Computed values

r²SCAN+rVV10 gives Nb4VSe8 (space group P63/mmc) an E_form of -1.1 eV per atom.
r²SCAN+U predicts that MnFeO3 (space group C2/c) has an E_form of -1.8 eV per atom.
r2SCAN predicts that PbSi₆ (space group R3̄m) has an E_form of 0.0 eV per atom.
r2SCAN gives W6Ge (space group P4/mmm) an E_form of 0.0 eV per atom.
r²SCANh predicts that Hf3WN6 (space group Ia-3) has an E_form of -1.4 eV per atom.
r2SCAN gives CrRu₄Ga₂Al (space group I4₁/amd) an E_form of -0.4 eV per atom.
r2SCAN predicts that Ta₄Nb₂MnFe₆H₃ (space group R32) has an E_form of -0.1 eV per atom.
r2SCAN gives Cu₆In₉W₅O₂₀ (space group P1̄) (spin-unpolarized) an E_form of -1.5 eV per atom.
r2SCAN predicts that Ca₂RhGeO₆ (space group P2₁/c) has an E_form of -2.2 eV per atom.
r2SCAN predicts that La2Mg3N4 (space group P21/c) has an E_form of -1.1 eV per atom.
r²SCANh predicts that alpha-beryllium hydride (space group Ibam) has an E_form of -0.1 eV per atom. Measurements on BeH2 (amorphous) find a formation enthalpy of -0.0656 eV/atom.
r2SCAN gives Ir₅Bi (space group P4/nmm) an E_form of 0.3 eV per atom.
r2SCAN predicts that HfW₂O₆ (space group Pnnm) has an E_form of -2.6 eV per atom.
r²SCAN+rVV10 predicts that Ta₂SbO₇ (space group R3̄) has an E_form of -2.4 eV per atom.
r²SCAN+U+rVV10 predicts that Sn₂VO₅ (space group Pc) has an E_form of -2.1 eV per atom.
r2SCAN gives Co₂PdPtGe₂ (space group Amm2) an E_form of -0.2 eV per atom.